Computed values

TASK on r2SCAN geometries gives 3C-SiC:N (F-43m, 0.926% of C sites, [N] = 4.5×10²⁰ cm⁻³) (periodic array of neutral dopants, at the undoped r2SCAN lattice, no spin-orbit coupling) (remark: not checked against measurements) a theoretical band gap of the pristine host of 1.990 eV. HSE06 on r2SCAN geometries predicts that heavily tantalum-doped ZnO (P63mc, 2.78% of the zinc replaced, 1.2×10²¹ dopant atoms/cm³) (periodic array of neutral dopants, at the undoped r2SCAN lattice, site symmetry 3m, no spin-orbit coupling) (remark: not checked against measurements) has a theoretical band gap of the pristine host of 2.514 eV.